DFT results

compound & system & method & remark & avg. ICOHP (Ge–Ge back bonds, intact), before modification, surface Ge binding 1 added Cl [eV] & ICOHP_avg,after of retained Ge–Ge back bonds for surface Ge coordinated by 1 added Cl [eV] \\
\hline
germanium (111) surface, fully chlorine-terminated with one Cl per top Ge atom, after adsorbing 1.6 Cl per nm² & 1.25 nm^2 surface supercell & r²SCAN+rVV10 & a rebuilt layer, which a real surface needn't reach; from a provisional projection & -5.23 & -5.42 \\